formula	system	method	result
protonolysis reaction RhH(PF₃)₄(g) + HCl(g) → RhCl(PF₃)₄(g) + H₂(g)	-	ωB97X-D3(BJ)	length of the reacting Rh–H bond in the first reactant 1.59 Å; Mayer bond order in reactant 1 of the Rh–H bond involved in the reaction 0.77; Hirshfeld charge of Rh in the first reactant -0.02 e; H–Cl bond length (reacting bond, second reactant) 1.28 Å; H–Cl Mayer bond order in the second reactant (reacting bond) 0.99
first-order saddle point on the gas-phase ligand-exchange pathway from RhH(CO)₄ + In(CH₃)₃ to Rh(CH₃)(CO)₄ + InH(CH₃)₂	singlet path	ωB97X-D3(BJ)	Rh···H separation in the bond undergoing cleavage 2.77 Å; Rh–H Mayer BO (bond being broken) 0.17; In···C separation in the bond undergoing cleavage 2.32 Å; In–C Mayer BO (bond being broken) 0.63; Rh-C distance (forming bond) 2.82 Å; Mayer bond order of the forming Rh-C bond 0.27